Computed values

According to vdW-DF-cx, BiBrF2 (space group R3m, no. 160) has a density of 7.03 g/cm³.

At the r2SCAN+rVV10 level, vacancy-ordered double perovskite Tl2ZrCl6 (space group Fm-3m) shows a density of 4.85 g/cm³, an energy above competing phases of -81 meV/atom and a cohesive energy of 3.88 eV/atom. In the lab, it shows a density of 4.65 g/cm³.

According to r2SCAN, from the optical spectrum, Cu5Zn4Ga (space group P4/mmm, no. 123) has a plasma energy of the free electrons of 8.61 eV.

At the DFT-r2SCAN level, YScV2O8 (space group I-4m2) shows an electronic permittivity of 4.31, a lowest optical vibration of 90 cm⁻¹, a highest vibration at Γ, with the longitudinal shift of 977 cm⁻¹ and a polar coupling factor 1/ε∞ − 1/ε0 of 0.170.

According to DFT-r2SCAN, ordered VGa0.5Al2.5 (space group P-4m2, no. 115) has a spin polarisation of the current, negative for the minority spin of 0.0 %, a lowest plasma frequency of any direction of 0.94 eV, a highest plasma frequency of any direction of 1.36 eV, a resistivity times mean free path of 90.2 10⁻¹⁶ Ω m², a resistivity times mean free path, along the best axis of 55.5 10⁻¹⁶ Ω m² and a resistivity times mean free path, along the worst axis of 131.2 10⁻¹⁶ Ω m².

At the r2SCAN+rVV10 level, Sr2PdZnSb2 (space group P-6m2, no. 187) shows a net moment of 0.00 μB/atom.

According to DFT-r2SCAN, PbDyCuS3 (space group Pnma, no. 62) (remark: 4f levels left out) has a calculated least direct gap of 1.89 eV.

At the phonons alone in r2SCAN, at 300 K level, KCu6Se5 (space group P-4m2, no. 115) shows a mean free path of electrons at 300 K in r2SCAN of 3.9 nm.

According to r2SCAN+rVV10, for the best-conducting or the mean polarisation, ReCuAl (space group P4/nmm, no. 129) (wavelength: 633, thickness: 10) has an energy of the lowest plasmon for the best-conducting or the mean polarisation of 23.52 eV.

According to r2SCAN+rVV10, FeO(OH) (iron oxyhydroxide) (space group R3m, no. 160) has a largest atomic moment of 3.83 μB, a magnetisation of 0.00 T and a lead of parallel spins over the best other order of -86 meV per magnetic atom. As measured, FeO(OH) (goethite, Pnma) has an ordered moment of 3.8 μB (for Fe) and a saturation magnetisation of 0.0025 T (weak moment from uncompensated spins at vacancies).

According to DFT-r2SCAN, ZnBe(SeCN)4 (space group P21, no. 4) has a volume of 23.1 Å³/atom.

According to r2SCAN, from the optical spectrum, LiMg2In (space group P4/mmm, no. 123) has a plasma energy of the free electrons of 7.28 eV.

At the PBEsol, with HSE06's band energies level, B1 lithium hydride shows a momentum relaxation time of holes of 58 fs, a hole mobility from full matrix elements, along the best axis of 200 cm²/(V s), a holes' density-of-states mass on HSE06's bands of 2.74 mₑ, a weighted hole mobility, the mobility times the density-of-states mass to the power 3/2 of 920 cm²/(V s) and an acoustic phonons' share of the holes' resistance of 45 %.

At the DFT-PBE level, MgAuSb (space group P63mc, no. 186) shows a density of 8.12 g/cm³, an energy above competing phases of 93 meV/atom, a cohesive energy of 2.75 eV/atom and a states at Fermi level of 0.24 per eV per atom.

At the r2SCAN+rVV10 level, andalusite (Al2SiO5) (non-spin-polarized) shows an energy of formation of -3.25 eV/atom. In experiments on Al2SiO5 (andalusite, Pnnm), the formation enthalpy is -3.3522 eV/atom (298.15 K).

According to DFT-PBEsol, MgPdSn (space group P63mc, no. 186) has an energy of formation of -0.48 eV/atom.